Relaxed structures from a DFT study of one Cd atom on free-standing monolayer 1H-WS2 with two neighbouring empty S columns

They can include metastable forms and reference structures, such as a clean host or a free molecule. Learned potentials proposed many of the starting structures, and made any amorphous part.

A slab (CdS50W27), relaxed in r2SCAN+rVV10:
78
Lattice="14.2655 8.2362 0 -14.2655 8.2362 0 0 0 17" pbc="T T F"
S 7.131 4.125 6.639
S 2.374 6.84 6.647
S -3.973 6.857 6.647
S 5.567 6.87 6.642
S 8.807 6.895 6.646
S -5.57 9.61 6.642
S -2.375 9.614 6.633
S 0.802 9.611 6.636
S 3.963 9.628 6.64
S 7.177 9.623 6.645
S -3.94 12.365 6.625
S -0.748 12.408 6.618
S 2.308 12.44 6.643
S -2.174 15.143 6.606
S 2.141 1.271 6.711
S 0.742 4.013 6.684
S -5.541 4.116 6.655
S -2.336 4.066 6.667
S 3.927 4.079 6.657
S -0.794 6.848 6.654
S -10.476 6.919 6.696
S -7.189 6.872 6.653
S -8.791 9.601 6.659
S 10.468 9.628 6.662
S 5.51 12.382 6.656
W -0.533 15.761 8.149
W -2.211 2.299 8.235
W 3.887 2.26 8.229
W -7.154 5.04 8.21
W -3.957 5.029 8.215
W -0.786 5.02 8.237
W 2.358 5.008 8.221
W 5.541 5.03 8.199
W -8.787 7.786 8.225
W -5.574 7.777 8.204
W -2.384 7.784 8.205
W 0.795 7.779 8.204
W 3.968 7.784 8.198
W 7.18 7.787 8.196
W 10.449 7.79 8.2
W -7.163 10.527 8.2
W -3.961 10.535 8.193
W -0.78 10.537 8.189
W 5.555 10.535 8.202
W 8.776 10.521 8.207
W 2.363 10.555 8.198
W -5.517 13.281 8.189
W -2.339 13.288 8.18
W 3.893 13.309 8.216
W 0.726 13.406 8.188
W 0.605 2.268 8.293
W -12.115 7.737 8.272
S 8.804 6.885 9.742
S 2.262 1.324 9.827
S -5.551 4.113 9.764
S -2.361 4.097 9.791
S 0.774 4.093 9.817
S 3.952 4.104 9.768
S 7.142 4.132 9.751
S -10.432 6.883 9.791
S -7.172 6.87 9.771
S -3.976 6.87 9.766
S -0.795 6.88 9.776
S 2.383 6.861 9.764
S 5.571 6.872 9.751
S -8.761 9.616 9.77
S -5.562 9.619 9.753
S -2.373 9.627 9.755
S 0.797 9.621 9.755
S 3.959 9.628 9.755
S 7.168 9.614 9.756
S 10.436 9.607 9.762
S -3.936 12.371 9.752
S -0.755 12.401 9.751
S 2.296 12.427 9.759
S 5.513 12.37 9.761
S -2.167 15.113 9.771
Cd -0.766 1.005 10.394

A slab (CdS50W27), relaxed in r2SCAN+rVV10:
78
Lattice="14.2655 8.2362 0 -14.2655 8.2362 0 0 0 17" pbc="T T F"
S 2.168 1.277 5.836
S -2.344 4.035 5.84
S 0.734 3.998 5.839
S -5.548 4.137 5.837
S 3.928 4.093 5.839
S 7.142 4.149 5.84
S 2.362 6.846 5.837
S -10.459 6.911 5.841
S -7.178 6.896 5.838
S -3.965 6.874 5.836
S -0.8 6.857 5.837
S 5.555 6.881 5.84
S 8.793 6.918 5.845
S 12.122 7.025 5.795
S -8.78 9.629 5.839
S -5.551 9.645 5.84
S 0.788 9.637 5.834
S 3.95 9.639 5.836
S 7.161 9.637 5.837
S 10.436 9.642 5.832
S -2.363 9.657 5.835
S -3.9 12.432 5.844
S 5.515 12.39 5.841
S -0.719 12.491 5.829
S 2.302 12.463 5.84
W -2.208 2.207 7.392
W 0.587 2.163 7.392
W 3.869 2.259 7.394
W -3.952 5.027 7.393
W -0.798 4.993 7.392
W 2.343 4.99 7.393
W 5.534 5.039 7.393
W -7.152 5.06 7.394
W 8.756 5.081 7.393
W -12.125 7.702 7.392
W -8.793 7.809 7.393
W -5.563 7.801 7.393
W -2.378 7.803 7.392
W 0.784 7.787 7.392
W 3.952 7.791 7.393
W 7.166 7.806 7.393
W 10.435 7.845 7.392
W 13.575 7.866 7.384
W -7.157 10.547 7.393
W 8.766 10.546 7.394
W -3.944 10.578 7.392
W -0.772 10.593 7.39
W 2.355 10.574 7.391
W 5.546 10.55 7.394
W 3.901 13.324 7.397
W -2.274 13.39 7.392
W 0.783 13.494 7.389
S -2.343 4.035 8.944
S 0.734 3.999 8.946
S 3.927 4.093 8.947
S 7.143 4.149 8.946
S 2.361 6.846 8.947
S -10.457 6.913 8.947
S -7.177 6.897 8.948
S -3.964 6.874 8.949
S -0.8 6.857 8.947
S 5.555 6.881 8.946
S 8.794 6.918 8.941
S -8.779 9.629 8.947
S -5.55 9.645 8.945
S 0.787 9.638 8.948
S 3.948 9.639 8.949
S -2.361 9.658 8.948
S -3.898 12.433 8.94
S 5.516 12.39 8.95
S 2.296 12.462 8.945
S 2.168 1.278 8.951
S -5.547 4.138 8.95
S 12.129 7.027 8.981
S 7.161 9.636 8.95
S 10.438 9.642 8.953
S -0.717 12.49 8.952
Cd 0.927 15.067 11.205

A slab (CdS50W27), relaxed in r2SCAN+rVV10:
78
Lattice="14.2655 8.2362 0 -14.2655 8.2362 0 0 0 17" pbc="T T F"
S -2.343 4.006 5.6
S 0.734 3.969 5.6
S -5.548 4.11 5.597
S 3.928 4.063 5.605
S 7.142 4.123 5.598
S -3.964 6.846 5.596
S -0.799 6.829 5.597
S 2.361 6.816 5.599
S -10.451 6.886 5.605
S -7.178 6.869 5.603
S 5.554 6.852 5.601
S 8.792 6.89 5.601
S 12.119 6.997 5.558
S -12.086 9.486 5.601
S -8.779 9.599 5.603
S -5.547 9.616 5.597
S -2.359 9.631 5.594
S 0.789 9.611 5.595
S 3.949 9.612 5.595
S 7.161 9.608 5.595
S 10.436 9.614 5.59
S -3.9 12.404 5.601
S 2.301 12.44 5.599
S 5.518 12.361 5.598
S -0.717 12.468 5.591
W 13.568 7.839 7.15
W -7.151 10.522 7.148
W 3.903 13.293 7.15
W 0.591 2.13 7.151
W -2.208 2.173 7.151
W -7.151 5.031 7.155
W -3.951 4.998 7.152
W -0.799 4.965 7.151
W 2.343 4.96 7.156
W 5.534 5.01 7.155
W -12.108 7.678 7.164
W -8.791 7.781 7.162
W -5.561 7.774 7.154
W -2.376 7.776 7.151
W 0.784 7.76 7.152
W 3.952 7.764 7.153
W 7.166 7.778 7.152
W 10.432 7.817 7.15
W -10.393 10.468 7.162
W 2.355 10.549 7.151
W 5.548 10.521 7.152
W 8.767 10.518 7.152
W -3.941 10.551 7.15
W -0.77 10.568 7.151
W -5.508 13.29 7.15
W -2.277 13.362 7.15
W 0.782 13.477 7.152
S 2.166 1.251 8.711
S -2.343 4.004 8.702
S 0.73 3.971 8.705
S -5.545 4.109 8.71
S 3.928 4.069 8.715
S -3.962 6.846 8.709
S -0.8 6.83 8.706
S 2.36 6.819 8.708
S -10.453 6.877 8.712
S -7.172 6.867 8.714
S 5.555 6.854 8.706
S 8.793 6.889 8.7
S 12.12 6.998 8.743
S -8.767 9.607 8.707
S -5.546 9.62 8.704
S -2.359 9.632 8.707
S 0.788 9.612 8.707
S 3.948 9.613 8.708
S 7.162 9.608 8.709
S 10.436 9.613 8.712
S -7.119 12.359 8.705
S -3.899 12.404 8.699
S 2.298 12.438 8.703
S 5.516 12.359 8.707
S -0.719 12.468 8.712
Cd -10.398 8.864 11.442

A slab (CdS50W27), relaxed in r2SCAN+rVV10:
78
Lattice="14.2655 8.2362 0 -14.2655 8.2362 0 0 0 17" pbc="T T F"
S -2.193 15.145 6.439
S 0.824 0.535 6.49
S -5.536 4.17 6.527
S -2.331 4.197 6.492
S 7.199 4.16 6.506
S -3.956 6.908 6.519
S -0.745 6.866 6.528
S 5.615 6.908 6.509
S 8.836 6.927 6.497
S -5.511 9.635 6.505
S -2.319 9.617 6.501
S 0.855 9.588 6.521
S 4.009 9.615 6.52
S 7.2 9.664 6.507
S 10.471 9.68 6.506
S -3.873 12.381 6.484
S -0.684 12.372 6.47
S 2.4 12.386 6.512
S 5.54 12.407 6.542
S 0.793 3.963 6.57
S 4.001 4.118 6.553
S 2.418 6.799 6.559
S -7.202 6.929 6.568
S -10.47 6.954 6.561
S -8.736 9.65 6.561
W 10.473 7.83 8.037
W -5.449 13.316 8.041
W -2.253 13.292 8.035
W -0.492 15.688 8.028
W 0.194 2.23 8.093
W -2.24 2.473 8.074
W -0.76 5.05 8.106
W 2.444 4.956 8.137
W -7.134 5.07 8.096
W -3.957 5.093 8.085
W 5.625 5.09 8.073
W -12.21 7.436 8.118
W -5.542 7.824 8.085
W -2.344 7.799 8.08
W 0.834 7.769 8.093
W 4.015 7.784 8.085
W 7.225 7.829 8.055
W -8.808 7.871 8.136
W -0.729 10.529 8.065
W 2.423 10.523 8.084
W 5.588 10.549 8.082
W -7.074 10.561 8.071
W -3.901 10.552 8.054
W 8.797 10.565 8.068
W 0.834 13.288 8.067
W 3.932 13.316 8.11
W 4.139 2.422 8.215
S -5.526 4.148 9.639
S 7.236 4.182 9.621
S -7.162 6.913 9.643
S -3.952 6.913 9.649
S 5.647 6.918 9.63
S 8.852 6.922 9.586
S -2.328 9.639 9.629
S 0.839 9.607 9.64
S 4.013 9.616 9.648
S 7.214 9.645 9.628
S 10.471 9.648 9.612
S -5.486 9.658 9.631
S -3.867 12.397 9.598
S -0.71 12.388 9.639
S -2.201 15.137 9.607
S 0.629 0.454 9.716
S 0.781 3.956 9.668
S -2.348 4.176 9.683
S 4.084 4.242 9.73
S 2.419 6.843 9.651
S -10.472 6.939 9.704
S -0.758 6.886 9.659
S -8.598 9.671 9.726
S 2.369 12.379 9.66
S 5.551 12.385 9.651
Cd 2.787 1.682 10.561
